Calculations on Li3V2Sb4 [P63/mmc] with r2SCAN yield a density ρ of 5.57 g cm⁻³, an energy above the convex hull of competing phases of 110 meV/atom, a cohesive energy of the solid of 3.04 eV per atom and a DOS at the Fermi level of 0.29 per eV per atom.

With r2SCAN, we obtain for NbZn₂Al intermetallic [P4/mmm] a density ρ of 6.93 g cm⁻³, an energy above the convex hull of competing phases of -26 meV/atom, a cohesive energy of the solid of 3.57 eV per atom and a DOS at the Fermi level of 0.21 per eV per atom.